diamond cubic Si, nearest-neighbor Al_Si–Se_Si pair, charge 0, spin 1/2, about C3v symmetry, nucleus: Se with 3 Si at 2.50 to 2.51 Å and 1 Al at 2.55 Å, part of the defect, 2.5 Å from the atom with the most spin; DD-PBE0 on HSE06 geometries (remark: probably depends on the cell's size; the isotropic part lacks core polarization); isotropic ⁷⁷Se hyperfine coupling constant 1241 MHz; ⁷⁷Se dipolar hyperfine constant T (A∥ = A_iso + 2T) 13.1 MHz